Simulation summary

DFT-LDA predicts that the monoclinic Sr$_2$VN$_3$(001) surface in C2/c, #15 (18.3 Å film) has a theoretical E$_g$ of 1.53 eV.

GAM gives monoclinic IrCo$_5$ in Cm, #8 a theoretical E$_g$ of 0.00 eV.

TASK predicts that the orthorhombic AlNbO$_4$(010) surface in P2$_1$2$_1$2, #18 (7.4 Å film) has a theoretical E$_g$ of 3.39 eV.

DFT-LDA predicts that the tetragonal In$_2$AlPSb$_2$(100) surface in I$\bar{4}$m2, #119 (6.6 Å film) (remark: doubtful: the gap is so narrow that the bands may be crossed or inverted) has a theoretical E$_g$ of 0.11 eV.

DFT-LDA gives the orthorhombic MoCoNi$_2$Si$_5$(010) surface in Imm2, #44 (5.7 Å film) a theoretical E$_g$ of 0.00 eV.

HSE gives the (10-11) surface of MnPt2Sn4 in R-3m (11.1 Å film) a theoretical E$_g$ of 0.00 eV.

DFT-LDA predicts that the orthorhombic AuCu$_5$(100) surface in Cmmm, #65 (11.0 Å film) has a theoretical E$_g$ of 0.00 eV.

GGA-PBEsol gives tetragonal Cs$_2$GeCl$_5$I in I4mm, #107 a theoretical E$_g$ of 1.01 eV.

HSE predicts that HfCrS2Te2 in P2/m has a theoretical E$_g$ of 0.00 eV.

HSE predicts that Pd2AlS3 in Cm (remark: doubtful) has a theoretical E$_g$ of 0.31 eV.

HSE gives orthorhombic Mg$_2$GaBiN$_4$ in Pmc2$_1$, #26 a theoretical E$_g$ of 1.06 eV.

HSE03 gives tetragonal Sc$_4$ZrRh$_5$ in P4/mmm, #123 a theoretical E$_g$ of 0.00 eV.